{"formula": "unsupported 6-cation-layer ZrO2 (100) slab cleaved from the antipolar Pbca phase", "case": "each surface loses 1 O per 27 Å² cell and gains 2 Cl per O lost, hkl referred to a 10.1 × 5.3 × 5.1 Å cell", "xc": "r2SCAN+rVV10", "remark": "not checked against measurements; the k-mesh can miss a band edge", "ionization energy averaged over both surfaces [eV]": 7.82, "electron affinity χ (two-surface average) [eV]": 4.69, "computed Eg (counting any surface states) [eV]": 3.13}
{"formula": "free-standing Hf0.5Zr0.5O2 slab (parent phase: polar orthorhombic Pca21, orientation: (101), cation layers: 8)", "case": "spontaneous polarization along c, Hf and Zr on alternating atomic planes, 2:1 F-for-O exchange, 3 O replaced per 37 Å² of each surface", "xc": "r2SCAN+rVV10", "remark": "not checked against measurements; the k-mesh can miss a band edge", "ionisation energy of the positively polarised face [eV]": 8.87, "ionization potential of the negatively polarized surface [eV]": 9.82, "electron affinity of the positive polar surface [eV]": 4.49, "EA of the negatively polarized surface [eV]": 5.45, "computed Eg (counting any surface states) [eV]": 4.38}
{"formula": "isolated TiO2(101) slab of 4 cation layers cleaved from bulk anatase (I41/amd)", "case": "in-plane lattice: relaxed, reference area: as cut, surfaces: bare", "xc": "one-shot HSE06 on r2SCAN+rVV10 orbitals and geometries", "remark": "this method missed its lab check; the k-mesh can miss a band edge", "E_vac − E_VBM(bulk) averaged over both surfaces [eV]": 8.38}
{"formula": "free-standing wz-AlN(0001) (bulk space group P6_3mc, thickness of 4 cation layers)", "case": "2×2 slab, F⁻ on the positive side and H⁺ on the negative side, each at a coverage of 3 per 33 Å²", "xc": "one-shot HSE06 on r2SCAN+rVV10 orbitals and geometries", "remark": "this method missed its lab check; sensitive to the arrangement of H; the k-mesh can miss a band edge", "ionisation energy from the bulk band edge (polarisation's positive face) [eV]": 9.94, "bulk-referenced IP on the negative side of the polarization [eV]": 5.07}
{"formula": "isolated slab with 6 metal-atom layers built from bulk P21/c HfO2 in the (001) orientation", "case": "after adsorption of 2 HF per 26 Å² on each of the two surfaces", "xc": "one-shot HSE06 on r2SCAN+rVV10 orbitals and geometries", "remark": "this method missed its lab check; sensitive to the arrangement of H; the k-mesh can miss a band edge", "ionization energy from the bulk VBM at the surface with the higher vacuum level [eV]": 8.66, "bulk-referenced IP of the surface with the lower vacuum energy [eV]": 8.09}
{"formula": "freestanding (001)-oriented film of θ-phase Al2O3 (C2/m, 7 cation layers thick)", "case": "indices in the a, b, c = 11.8, 2.9, 5.6 Å setting, adsorbate-free", "xc": "one-shot HSE06 on r2SCAN+rVV10 orbitals and geometries", "remark": "this method missed its lab check; the k-mesh can miss a band edge", "ionization energy from the bulk VBM at the surface with the higher vacuum level [eV]": 11.03, "bulk-referenced IP of the surface with the lower vacuum energy [eV]": 9.26}
{"formula": "a free-standing (001) film of 6 cation layers cut from polar orthorhombic (Pca21) Hf0.5Zr0.5O2", "case": "polar axis c, Hf and Zr in alternate planes, 1×2 cell, with 2 × (OH⁻ added on the positive face and H⁺ added on the negative face), doped with 2 Gd for Hf and 1 O vacancy per 53 Å² cell, dopants in the outermost cation layer at the polarization's negative face", "xc": "one-shot HSE06 on r2SCAN+rVV10 orbitals and geometries", "remark": "not checked against measurements; sensitive to the arrangement of H; the k-mesh can miss a band edge; 4f levels left out", "ionisation energy of the positively polarised face [eV]": 7.51, "ionization potential of the negatively polarized surface [eV]": 6.99, "electron affinity of the positive polar surface [eV]": 2.19, "EA of the negatively polarized surface [eV]": 1.66, "computed Eg (counting any surface states) [eV]": 5.32}